Calculations on the Al_Y–F_O pair in cubic Y₂O₃ (space group Ia-3) (charge -1, C1 symmetry, atom: the defect's Al, with 3 O and 3 Y as neighbours) with r²SCAN (remark: the structure may be metastable in r2SCAN) yield an ω_E (stiffest axis, all other atoms clamped) of 452 cm-1, an Einstein wavenumber along the intermediate principal axis (all other atoms fixed) of 437 cm-1 and an Einstein wavenumber along the softest principal axis (all other atoms fixed) of 351 cm-1. Calculations on an N atom (bonded to 3 Si at 1.73 to 1.83 Å; 3.2 Å from the defect's centre; 0.3 Å into the amorphous SiO2 from the interface) at a Si dangling bond (backed by three Si) with N in place of the Si (charge 0; 1.8 Å into the Si from the interface) in a stack of nitrided SiO2 on Si(001) with HSE06 (remark: one small model of the interface) yield a net charge on N from ground-state IAO population analysis of -1.09 e. With PBEsol on HSE06 geometries, we obtain for Pt_Al in 2H-AlN (charge +1, spin 1, about C3v symmetry, nucleus: Al with 4 N at 1.88 to 1.94 Å, 3.22 Å from the atom with the most spin, mean of 3 alike) (remark: the isotropic part lacks core polarization) a ²⁷Al Fermi contact coupling A_iso of 4.75 MHz and a ²⁷Al dipolar hyperfine coupling b (A_∥ = a_iso + 2b) of 0.63 MHz. With r2SCAN with semicore states, we obtain for a Zn atom (bonded to 4 O at 1.84 to 2.46 Å) in amorphous gallium zinc oxide with an atomic Ga:Zn ratio of 1:5 (melt-quench model no. 4, without defects) (remark: such values missed their lab check; a learned potential made the glass) a nuclear quadrupole coupling constant C_Q of ⁶⁷Zn of 48.1 MHz. Calculations on the band of the rock of CH3 bonded to Si (mixed with the rock of CH3 bonded to Mo and Si; the lower in wavenumber of 2 such; one mode per cell) at the reacting site before the step Cl* + SiMe3* → SiMe3Cl (earlier: SiMe3Cl dissociates at its bond to Cl) on bare Mo(110) surface (lateral cell size 1.1 nm²) with GGA-PBEsol (remark: not checked against measurements) yield an infrared intensity I_⊥ (per cell, field perpendicular to the surface plane) of 2.3 km/mol. With optB88-vdW on rev-vdW-DF2 geometries, we obtain for an ordered monolayer of the carboxylic acid C12H22O2 (R-COOH → RCOO* + H*, R = undec-10-enyl, H* on a surface anion) on clean wurtzite ZnO(10-10) slab (packing density 4.47 molecules/nm², 3 per supercell) (remark: not checked against measurements) a reaction energy per molecule relative to the uncoated surface and gas-phase molecules (negative = favorable) of -3.24 eV. With GGA-PBEsol, we obtain for Ni at the Σ3 (112)[1-10] symmetric tilt grain boundary in fcc Rh (one solute atom per 0.71 nm²) (remark: only its sign in r2SCAN was checked against measurements) a Rice-Wang change in cleavage work per impurity atom (negative when embrittling), impurity at its minimum-energy site on either cleaved surface of -0.14 eV. Calculations on the reaction O-Zr(OtBu)3* + H2O → O-Zr(OH)(OtBu)2* + tBuOH (co-reactant's ligand exchange; following O-H* + Zr(OtBu)4 → O-Zr(OtBu)3* + tBuOH; the grafted Zr is bonded to two O of the surface) on hydroxylated monoclinic ZrO₂(-111), with 4.5 bridging OH per nm² (periodic cell with a 1.33 nm² cross section) with rev-vdW-DF2//r2SCAN+rVV10 (remark: r2SCAN+rVV10 missed its lab check on barriers; a higher saddle may lie on the way; the barrier may be largely the molecule's release from another site) yield an E(TS) − E(adsorbed reactants) of 0.99 eV, an energy of the activated complex with the isolated reactants taken as zero of -0.13 eV, a back-reaction barrier from the surface-bound products of 0.48 eV and an overall energy barrier including desorption (largest rise from any state to a subsequent one) of 0.99 eV.